wurtzite BeO (P6<sub>3</sub>mc, No. 186), diffusion of oxygen-site chlorine via oxygen vacancies, path: the lowest for long-range travel within one plane, charge +1 by PBEsol (remark: a rival form or path lies close; not checked against measurements) => lowest eigenvalue of the saddle-point elastic dipole tensor relative to the orientation-averaged ground state (positive for lattice expansion) 0.7 eV, second-largest eigenvalue of the migration dipole tensor P<sub>sad</sub> − ⟨P<sub>gs</sub>⟩, ground state averaged over its orientations, positive sign for dilation 4.8 eV, largest principal value of the saddle-point elastic dipole tensor relative to the orientationally averaged ground-state dipole tensor (positive for lattice expansion) 13.6 eV
rhombohedral perovskite AlLaO<sub>3</sub>, iron hopping between interstitial positions, path: the lowest for long-range travel along one line, charge +3 by r2SCAN (remark: rough, as the host's stress is far from linear; a rival form or path lies close; the supercell may bias an open shell's anisotropy; not checked against measurements) => lowest eigenvalue of the saddle-point elastic dipole tensor relative to the orientation-averaged ground state (positive for lattice expansion) -5.7 eV, second-largest eigenvalue of the migration dipole tensor P<sub>sad</sub> − ⟨P<sub>gs</sub>⟩, ground state averaged over its orientations, positive sign for dilation -2.4 eV, largest principal value of the saddle-point elastic dipole tensor relative to the orientationally averaged ground-state dipole tensor (positive for lattice expansion) 27.9 eV